Computed values

Q: What does rMS-RPBEl give for Al$_4$Ni$_3$Rh [Im$\bar{3}$m]?
A: The formation energy is -0.77 eV per atom.

Task: estimate the optB88-vdW result for SnCdPbMgTe$_4$ [P2/m] (remark: doubtful: it includes the strain energy of another functional's geometry).
Answer: formation energy -0.46 eV per atom

Task: estimate the DFT-HSE06 result for Al$_3$RuHf$_2$ [R$\bar{3}$m].
Answer: formation energy -0.65 eV per atom

Task: estimate the DFT-r2SCAN result for AgBaBr$_3$ [C2/m].
Answer: formation energy -1.78 eV per atom

Task: estimate the PET-OMAD-S (machine-learned potential) result for Ru$_5$Re$_3$ [P$\bar{6}$m2].
Answer: formation energy -0.05 eV per atom

Task: estimate the SCAN result for ZrTaNbSi6 [P2].
Answer: formation energy -0.48 eV per atom

Q: What does r2SCAN+SOC give for Al$_6$N$_2$P$_2$SbAs [P1] (remark: doubtful: it includes the strain energy of another functional's geometry)?
A: The formation energy is -0.67 eV per atom.

Q: What does DFT-HSE06 give for PbSr$_2$S$_3$ [P$\bar{3}$m1] (remark: doubtful: it includes the strain energy of another functional's geometry)?
A: The formation energy is -1.74 eV per atom.

Q: What does SevenNet-l3i5+D3(BJ) (machine-learned potential) give for La3YO4F4 [I4mm]?
A: The formation energy is -3.94 eV per atom.

Task: estimate the DFT-PBEsol result for Cd$_2$Li$_2$Cs$_2$TeSe$_3$ [C2].
Answer: formation energy -1.01 eV per atom

Task: estimate the DFT-HSE06 result for GaZn$_2$W [P4/mmm].
Answer: formation energy 0.21 eV per atom

Q: What does DFT (LDA) give for BiSrBaSbO$_6$ [R3]?
A: The formation energy is -2.43 eV per atom.

Q: What does DFT-PBEsol give for MoRu [P21/m]?
A: The formation energy is 0.15 eV per atom.

Q: What does DFT-HSE06 give for Ca4CuZn [P4/mmm] (remark: doubtful: it includes the strain energy of another functional's geometry)?
A: The formation energy is -0.06 eV per atom.

Task: estimate the PET-OMat-S (machine-learned potential) result for NaRbBr$_2$ [R$\bar{3}$m].
Answer: formation energy -1.75 eV per atom

Task: estimate the DFT-r2SCAN result for Ir$_2$WV [Cmmm].
Answer: formation energy -0.41 eV per atom